* La2Au(112) surface (space group Pnma): PBEsol work function 3.07 eV
* La2NS(100) surface (space group Fd-3m): r²SCAN work function 1.80 eV